Simulation summary

At the r2SCAN+rVV10 level, the band of the antisymmetric deformation of CH3 bonded to C (mixed with the antisymmetric deformation of CH3 bonded to N; scissor of CH2 bonded to C and N; 5 modes per cell) at the reacting site before the step (O)2Hf(NEtMe)2* + H2O → (O)2Hf(NEtMe)(OH)* + HNEtMe (earlier: Hf(NEtMe)4 binds at O-H and loses NEtMe as HNEtMe, then the grafted group loses NEtMe as HNEtMe to another O-H) on amorphous SiO2 with 4.1 OH per nm² (1.5 nm² cell) (remark: such values missed their lab check in r2SCAN+rVV10; one small patch, and a learned potential made the glass) shows a harmonic frequency ω of the band's lowest-frequency mode of 1469 cm-1 and a ν̃_harm of the band's highest-wavenumber component of 1499 cm-1.